Simulation summary

Si DB (back bonds: 2 Si, 1 O) + H near the HfSiO₄/Si(001) interface, 0.6 Å inside the Si from interface 2, where its bottom (001) surface meets HfSiO₄; DFT (r2SCAN) (remark: one site in one model; this method missed its lab check); Si-H bond length, charge state 0: 1.477 Å; harmonic Si-H stretch frequency at charge 0: 2268 1/cm; anharmonic Si-H stretch wavenumber, charge state 0: 2208 1/cm; harmonic Si-D bond-stretching wavenumber, charge state q = 0: 1632 1/cm; anharmonic Si-D stretch wavenumber at charge state 0: 1601 1/cm